Cl-terminated Si(001)-(2×1), reaction GeCl2(g) + Cl* → GeCl3* (insertion in a surface bond) at a surface Si atom, cell area 2.36 nm² / transition-state theory on r²SCAN+rVV10 (remark: not checked against measurements) / log10 of the rate of crossing the barrier in s⁻¹ (from the gas at 1 Torr, per free site, 400 °C) -3.3 / log10 of the rate of crossing the barrier in s⁻¹ (from the gas at 1 Torr, per free site, 600 °C) -2.2 / log10 of the rate of crossing the barrier in s⁻¹ (from the gas at 1 Torr, per free site, 800 °C) -1.5 / log10 of the rate of crossing the barrier in s⁻¹ (from the gas at 1 Torr, per free site, 1000 °C) -1.0 / log10 of the rate constant of crossing the barrier in s⁻¹ (from the adsorbed state, 400 °C) 5.4 / log10 of the rate constant of crossing the barrier in s⁻¹ (from the adsorbed state, 600 °C) 6.8
α-cristobalite SiO2(101) at a single-silanol coverage of 4.9 groups/nm², etch step (*O)SiF3 + H2O(g) → *OH + SiF3(OH)(g) (H2O breaking the last Si-O back bond), cell area 1.63 nm² / transition-state theory on HSE06-D3(BJ)//r²SCAN+rVV10 (remark: r2SCAN+rVV10 missed its lab check on barriers) / log10 of the rate of crossing the barrier in s⁻¹ (from the gas at 1 Torr, per free site, 25 °C) -11.2 / log10 of the rate of crossing the barrier in s⁻¹ (from the gas at 1 Torr, per free site, 250 °C) -5.9 / log10 of the rate of crossing the barrier in s⁻¹ (from the gas at 1 Torr, per free site, 600 °C) -3.0 / log10 of the rate constant of crossing the barrier in s⁻¹ (from the adsorbed state, 25 °C) -8.2 / log10 of the rate constant of crossing the barrier in s⁻¹ (from the adsorbed state, 250 °C) 0.3 / log10 of the rate constant of crossing the barrier in s⁻¹ (from the adsorbed state, 600 °C) 4.9